First-principles data

Q: What does HSE06 hybrid DFT give for Ba on Zr's site in monoclinic ZrO2 (P21/c) (charge -1, spin 1/2, about C1 symmetry, nucleus: Zr with 7 O at 1.99 to 2.36 Å, 2.29 Å from the atom with the most spin) (remark: this charge is never the stable one; the isotropic part lacks core polarization)?
A: The Zr-91 spin-dipolar hyperfine constant A_dip (A∥ = A_iso + 2A_dip) is -0.46 MHz.

Task: estimate the PBEsol on HSE06 geometries result for the nitrogen–tantalum complex (NO–TaHf) in ordered Hf0.5Zr0.5O2 (Pc) (polar orthorhombic phase, Hf and Zr in alternate (001) planes, charge -1, spin 1/2, on the O site with 2 Hf and 2 Zr at a mean 2.19 Å, about C1 symmetry, nucleus: Zr with 6 O at 2.07 to 2.28 Å and 1 N at 2.09 Å, 3.42 Å from the atom with the most spin) (remark: hardly checked against measurements for such a metal; the isotropic part lacks core polarization).
Answer: Zr-91 spin-dipolar hyperfine constant A_dip (A∥ = A_iso + 2A_dip) 0.58 MHz